Calculated properties

Calculations on GaCuIrMn (F-43m, No. 216) with r²SCAN yield an electrons per atom (filled shells, Ga 4s) of 1.3, a band centre from the Fermi level (filled shells, Ga 4s) of -7.78 eV, an electrons per atom (filled shells, Ga 4p) of 2.6 and a band centre from the Fermi level (filled shells, Ga 4p) of -4.30 eV. With r2SCAN+rVV10, we obtain for La6Pt2Se3S (C2/m) an interband ε2 (0.5 eV) of 59, an interband ε2 (0.75 eV) of 32, an interband ε2 (1 eV) of 18, an interband ε2 (1.25 eV) of 9.4, an interband ε2 (1.5 eV) of 7.0 and an interband ε2 (2 eV) of 3.3. Calculations on PuTh2P3 (Immm, No. 71) with r²SCAN yield a volume of 25 Å³/atom. With r2SCAN+rVV10 shifted to the HSE06 gap, we obtain for K2LaNpTe4 (P2/m) a refractive index at long wavelengths of 2.46, an electronic permittivity of 6.07, a refractive index at 589 nm of 2.90, a birefringence at long wavelengths of 0.249, a birefringence at 589 nm of 0.666 and an onset of direct absorption at 1 per μm of 1.86 eV. With r2SCAN+rVV10, we obtain for SnIn2SrBr6 (R3, No. 146) an electron density of states mass of 1.3 m_e, an effective density of conduction states at 300 K of 3.5e+19 per cm³, a distance to the next conduction band of 0.57 eV, a hole mass of 1.5 m_e, a hole density of states mass of 1.5 m_e and an effective density of valence states at 300 K of 4.6e+19 per cm³. Calculations on CsCrP2O8 (P-3, No. 147) with HSE yield a sizes of the largest moments within atomic spheres (Cr) of 1.59 μB. With r2SCAN+rVV10, we obtain for PuY2K2S6 (C2/m, No. 12) an electron mass (along b) of 3.6 m_e and an electron mass (along a) of 11 m_e. Calculations on Y2RhPt5 (Pbam) with r²SCAN yield a colour CIELAB (L*) of 78, a colour CIELAB (a*) of -5, a colour CIELAB (b*) of -9 and a colour CIELAB (C*) of 11.